DFT results

the aqueous cleavage of the Si-F bond of Si(OH)3-F by water (helped by HF), 3 further explicit waters, etchant at 1 mol/L, associative path / ωB97M-V/SMD//B3LYP-D4 (remark: this method missed its lab check) / overall free-energy barrier ΔG‡ (25 °C, largest climb from the reactants or any earlier minimum): 75.3 kJ mol⁻¹ / log10 of the per-bond transition state theory rate in s⁻¹ at 25 °C in 1 M etchant: -0.4 / log_10 of the second-order transition-state theory rate constant per bond in M⁻¹ s⁻¹ (25 °C, dilute limit): -0.4
Ge-H scission by HF<sub>2</sub>⁻ (aq., GeH<sub>2</sub>(SiH<sub>3</sub>)-H cluster for SiGe), direct reaction in 1 M etchant without forming an adduct, 3 extra explicit solvent waters / DLPNO-CCSD(T)/CBS//B3LYP-D4 plus ωB97M-V/SMD solvation (remark: this method missed its lab check; ωB97M-V's barriers for Ge and SiGe are far above those from measured etch rates) / overall free-energy barrier ΔG‡ (25 °C, largest climb from the reactants or any earlier minimum): 147.4 kJ mol⁻¹ / log10 of the per-bond transition state theory rate in s⁻¹ at 25 °C in 1 M etchant: -13.0